According to non-spin-polarized r2SCAN+rVV10//rev-vdW-DF2, the reaction CH3C(C)CH* → CH3CC* + CH* on θ-CuAl2(101) (remark: the same calculation in rev-vdW-DF2 missed its lab check; these minima needn't be the lowest) has a forward barrier from the local minimum just before the transition state of 1.141 eV and a reverse barrier from the local minimum just after the transition state of 0.335 eV.
At the non-spin-polarized r2SCAN+rVV10//rev-vdW-DF2 level, the reaction HCOOH* → COOH* + H* on Ir(100) (remark: the same calculation in rev-vdW-DF2 missed its lab check; these minima needn't be the lowest) shows a forward barrier from the local minimum just before the transition state of 0.086 eV and a reverse barrier from the local minimum just after the transition state of 1.173 eV.
According to non-spin-polarized r2SCAN+rVV10//rev-vdW-DF2, the reaction Al(Me-amd)I* → AlI* + Me-amd* on NiAl(100) (Me-amd: N,N'-dimethylacetamidinate) (remark: the same calculation in rev-vdW-DF2 missed its lab check; these minima needn't be the lowest) has a forward barrier from the local minimum just before the transition state of 0.040 eV and a reverse barrier from the local minimum just after the transition state of 1.152 eV.